DFT results

BaSrTi2O6 in Amm2, N_O defect (site 3 of 3), 8.33% N-doped
functional: DFT-PBE
net spin moment of the cell: 1 μB
largest spin moment on one atom: 0.233 μB

tetragonal GeO2, N_O defect, 1 out of 16
functional: vdW-DF-cx
net spin moment of the cell: 1 μB
largest spin moment on one atom: 0.706 μB